Computed values

Task: estimate the r²SCAN+rVV10 result for a (001)-oriented surface of C₂H₈Cl₂CuN₄ (C2/c) (outermost layer H (out of H₃N), subsurface a half-occupied layer of H, a half-occupied layer of C₂H₄, a half-occupied layer of H, CN, Cl, H₂N (out of H₃N) and HN).
Answer: H surface-atom displacement along the outward normal, referenced to the slab center -0.08 Å

Task: estimate the r²SCAN+U result for the (001) surface of ZnMn2F6 (P42/mnm) (ending in MnF2 over MnF2, from the bulk band edges).
Answer: electron affinity 2.33 eV

Q: What does DFT-r2SCAN give for a (101̄2)-oriented surface of Hf₂ZrC₃ (P3̄m1) (outermost layer Hf₂ZrC₃, subsurface Hf₂ZrC₃)?
A: The electron work function is 4.10 eV.

Q: What does DFT-HSE06 give for a pair made of C at the Al position and Ge at the Al position in α-Al₂O₃ (R3̄c) (remark: C_Al–Ge_Al(-2) has rearranged away from the named sites; the host may rearrange around C_Al–Ge_Al(-2))?
A: The E(0/2-) - E_VBM is 5.29 eV and the E_CBM - E(0/2-) is 2.82 eV.

Q: What does r²SCAN with HSE06 band edges give for a S interstitial in CuNbS₃ (Pnma) (at the allowed chemical potentials that minimize its formation energy) (remark: further charges may be stable)?
A: The formation energy E_f of the defect with charge 0 for a Fermi level at the top of the valence band is 1.56 eV.

Task: estimate the DFT-r2SCAN result for a (101)-oriented surface of ordered Mg₀.₅Zn₀.₅Ir₂Ga (P4/mmm) (outermost layer 2 Ir, subsurface 2 Ga).
Answer: electron work function 5.09 eV

Q: What does DFT-r2SCAN give for a pair made of a missing Ge atom and an O interstitial defect in zinc blende Si₀.₅Ge₀.₅ (F4̄3m) (alloy with ordered site occupancy) (remark: the host may rearrange around v_Ge–O_i(-1); v_Ge–O_i can rearrange into a lower defect)?
A: The acceptor ionization energy (0/-) is 0.41 eV.

Task: estimate the r²SCAN+rVV10 result for a statistically disordered mixed crystal of Ti₀.₄₇₆Hf₀.₅₂₄Te₂ (P3̄m1).
Answer: V/N 29.1 Å³ per atom